Crystal; Space group; System; Functional; Mean nearest-neighbor separation [Å]; P-site bond length averaged over the 4 nearest neighbours [Å]
ScAl4P5; I-4; on the lattice of ScAl4As5; HSE06 hybrid DFT; 2.476; 2.501